formula; case; theory; remark; ¹⁷O quadrupole coupling constant (C_Q) [MHz]
a-InGaZnO₄ (cooling rate 3 K/ps); "O atom (bonded to 3 In; 3.37 Å from the defect) at interstitial H (charge +1; as a hydroxyl; nearest metals Ga at 2.5 Å, Ga at 2.6 Å, In at 2.6 Å, In at 2.7 Å and In at 2.7 Å)"; LAK on r2SCAN geometries; "such values missed their lab check; a learned potential made the glass"; 3.63